DFT results

TaTi₂SnSe₈ [P3m1] by rev-vdW-DF2 (remark: doubtful: it includes the strain energy of another functional's geometry) => ΔE_f -0.81 eV atom⁻¹
Mg₃CdHg₄Se₈ [C2] by GGA-PBEsol => ΔE_f -0.57 eV atom⁻¹
InGaSbAlAs₄ [I4̄] by GGA-PBEsol => ΔE_f -0.05 eV atom⁻¹
Ti₂Co₃NiSi₄ [C222] by r2SCAN+rVV10 => ΔE_f -0.58 eV atom⁻¹
Au₂C₃SeS₂ [P1̄] by PBEsol+D3(BJ) (remark: doubtful: it includes the strain energy of another functional's geometry) => ΔE_f 0.29 eV atom⁻¹
Fe₃Co₅Ni₂ [Cm] by BEEF-vdW (remark: doubtful: it includes the strain energy of another functional's geometry) => ΔE_f 0.05 eV atom⁻¹
LaY₅Sb₄As₂ [P1] by GGA-PBEsol => ΔE_f -1.31 eV atom⁻¹
InSiTe3 [C2/m] by r2SCAN+D3(BJ)+SOC (remark: doubtful: it includes the strain energy of another functional's geometry) => ΔE_f -0.29 eV atom⁻¹
Mn₂AuC [R3̄m] by MACE-MPA-0 (machine-learned potential) => ΔE_f -0.07 eV atom⁻¹
CoRuNi₂Si₂ [Pmn2₁] by MACE-MPA-0 (machine-learned potential) => ΔE_f -0.50 eV atom⁻¹
ZrSnS3Se [Cm] by r2SCAN+D3(BJ) => ΔE_f -1.12 eV atom⁻¹
TiRhP [P6̄2m] by HSE (remark: doubtful: it includes the strain energy of another functional's geometry) => ΔE_f -1.32 eV atom⁻¹